First-principles data

## bare C54-phase TiSi2(001), Cl atom (in Cl3Mo; bonded to Mo) of reacted MoCl5 (split into Cl3Mo (on Si and Ti) and 2 × Cl (on Ti)), 0.64 nm⁻² coverage
r²SCAN ΔSCF on r²SCAN+rVV10 geometries results
remark: not checked against measurements; the thin slab distorts; the surface is metastable, as it has a lower form; may be in another magnetic state; other products may be lower
core-level Cl 2p3/2 binding-energy shift (relative to Cl bonded to H in gaseous HCl, after adding the adsorbate-free surface's work function): -6.38 eV
initial-state part of the Cl 2p3/2 shift (relative to Cl bonded to H in gaseous HCl, after adding the adsorbate-free surface's work function): -2.25 eV
final-state (screening) part of the Cl 2p3/2 shift (relative to Cl bonded to H in gaseous HCl, after adding the adsorbate-free surface's work function): -4.13 eV

## a-InGaZnO4 functionalized with OH at 6.9 groups/nm², Cl atom (in Cl2Zr; bonded to Zr, and to Ga of the surface) of the adsorbed product of the step O-H* + O-ZrCl3* → (O)2ZrCl2* + HCl (earlier: ZrCl4 binds at O-H and loses Cl as HCl), 0.86 nm⁻² coverage
PBEsol ΔSCF on r²SCAN+rVV10 geometries results
remark: not checked against measurements; one small patch, and a learned potential made the glass; the surface is metastable, as it has a lower form; the product may have lower forms
core-level Cl 2p3/2 binding-energy shift (relative to Cl bonded to Zr in gaseous ZrCl4): -2.67 eV

## hydroxylated wurtzite ZnO(0001) surface with 5.6 OH per nm² in bridge sites, Cl atom (bonded to Zn of the surface; accepting an H bond from O) of reacted SiHCl3 (split into Cl2HSi (on O) and Cl (on Zn)), 0.92 nm⁻² coverage
HSE06 ΔSCF on r²SCAN+rVV10 geometries results
remark: not checked against measurements; the slab has an unscreened polarization field; other products may be lower
core-level Cl 2p3/2 binding-energy shift (relative to Cl bonded to Si in gaseous SiHCl3): -5.38 eV

## clean Pd(111), Cl atom (in Cl3Si; bonded to Si, and to Pd of the surface) of reacted SiHCl3 (split into Cl3Si (on Pd) and H (on Pd)), 0.95 nm⁻² coverage
PBEsol ΔSCF on r²SCAN+rVV10 geometries results
remark: not checked against measurements; other products may be lower
core-level Cl 2p3/2 binding-energy shift (relative to Cl bonded to Si in gaseous SiHCl3, after adding the adsorbate-free surface's work function): -2.97 eV